Computed values

| crystal | theory | remark | log10(k_f/s⁻¹) at 200 °C | log10(k_f/s⁻¹) at 300 °C | log10(k_f/s⁻¹) at 400 °C | base-10 logarithm of the per-site reverse rate constant in s⁻¹ at 300 °C and unit coverages |
|---|---|---|---|---|---|---|
| conversion of the ring species cyclo[CH2CH2CHCHCH2CHCHCH]* to cyclo[CCH2CH2CHCHCH2CHCH]* with release of H* onto Rh(211) | harmonic transition-state theory on RPBE//rev-vdW-DF2 | - | 9.3 | 9.9 | 10.3 | 6.9 |
| reaction Ru(cyclo[CCHCHCHCHCH])* → Ru* + cyclo[CCHCHCHCHCH]* on Ru/Si-terminated CsCl-type RuSi(110) | harmonic transition-state theory on optB88-vdW//rev-vdW-DF2 | the same calculation in rev-vdW-DF2 missed its lab check on barriers | 1.7 | 3.6 | 5.0 | 8.1 |